1. TiW2 in Cmmm, (010) surface, 20.2 Å film: rev-vdW-DF2 work function φ 4.7 eV